First-principles data

Within MS2, AsLi2Mg2P (P-4m2, No. 115) (remark: doubtful: it includes the strain energy of another functional's geometry) is found to have a mixing energy relative to LiMgP and LiMgAs in the F-43m structure of 3.881 meV/atom.
AsLi4Mg4P3 (P-43m, No. 215) was studied in MS2 (remark: doubtful: it includes the strain energy of another functional's geometry), where its mixing energy relative to LiMgP and LiMgAs in the F-43m structure equals 2.990 meV/atom.